Simulation summary

Q: What does hybrid DFT (HSE06) give for Zn3BeAlAsS4 (P1)?
A: The calculated band gap is 3.40 eV.

Q: What does DFT (r2SCAN) give for Rb4Sc14Se14S7 (R3)?
A: The net magnetic moment is 0.00 μB per atom.

Q: What does hybrid DFT (HSE06) give for Li2CaZrF8 (I-4)?
A: The net magnetic moment is 0.00 μB per atom.

Q: What does DFT (r2SCAN) give for the (041) surface of LaNi4Si (Cmmm) (no spin)?
A: The surface energy is 1.63 J/m².